Compound; Symmetry; System; Theory; Remark; Result
Ge2BiSb3Te8; Cm; uniaxial strain ∥ [100]: -2.4%; PBEsol; -; average volume per atom 31.5 Å3/atom
InScO3; Cm; -; LDA; -; calculated band-gap energy 2.43 eV
GaInN2; P3m1; -; PBEsol; -; "lattice parameter a 3.354 Å; lattice parameter c 11.00 Å; crystallographic density D_x 6.586 g/cm³; mean nearest-neighbor separation 2.010 Å; minimum first-shell coordination distance d_min of Ga 1.924 Å; maximum first-shell bond length around gallium 2.023 Å"
CuBi; P63/mmc; +3.6% uniaxial strain along [1-100]; PBEsol; without LO-TO splitting; highest optical phonon frequency at Γ 207 1/cm